First-principles data

| Formula | Symmetry | System | Method | Remark | Result |
|---|---|---|---|---|---|
| monoclinic ZrO2 | P2_1/c, monoclinic | As_O, on the O site with 3 Zr neighbours at a mean 2.09 Å, net spin 0 μB at charge +5 and 1 μB at charge +4, in a metastable form at charge +4 | HISS + one-dimensional multiphonon theory with HSE06 coupling | it has rearranged away from the named sites; one charge is never the lowest (negative U); from an extrapolated curve; other routes probably dominate; depends on where the coupling is taken; such values missed their lab check badly, and real capture can be far faster | σ_n (direct multiphonon, 300 K, q = +5) 6.6e-19 cm² |
| diffusion of the pair of substitutional Sb and a vacancy on Si sites along the Σ3 (111)[1-10] symmetric tilt grain boundary in fluorite NiSi2 | - | - | r2SCAN | not checked against measurements | barrier height for diffusive migration along [1-10] 2.21 eV; barrier height for diffusive migration along [11-2] 2.21 eV; excess migration barrier over bulk for the easiest direction 0.62 eV; migration barrier in the easiest direction minus the bulk's, plus the segregation energy 0.52 eV |
| amorphous Al2O3 with 7.2×10¹⁴ OH/cm² | - | reaction O-H* + WF6 → O-WF5* + HF (first ligand exchange), 1.11 nm² cell | r²SCAN+rVV10 | one patch of a glass that a learned potential made; other bonds change too | TS distance between the H and F atoms that become bonded 0.98 Å; TS distance between the W and O atoms that become bonded 1.77 Å; R(O-H) in the transition-state geometry, bond broken 1.50 Å; R(W-F) in the transition-state geometry, bond broken 2.75 Å; lower bound on the imaginary frequency of the transition state 51 cm-1 |
| a-In–Ga–Zn–O with cation ratio In:Ga:Zn = 3:1:1 | - | O atom (bonded to 2 In and 1 Ga at 1.83 to 2.35 Å), defect-free, quenched sample 7 | r2SCAN | such values missed their lab check; a learned potential made the glass | C_Q(¹⁷O) 5.71 MHz; EFG asymmetry parameter η 0.02 |